r²SCAN ΔSCF on r²SCAN+rVV10 geometries run on Ir(111)-(2×2)-O (θ = 1/4, fcc sites), C atom (bonded to H, 2 C and Pt; one of 3 alike) of intact adsorbed Pt(MeCp)Me3, adsorbed at an areal density of 0.98/nm² (remark: its lab check passed, but had no case like this) finished: BE(C 1s) relative to the Fermi edge with single-line experimental calibration = 284.46 eV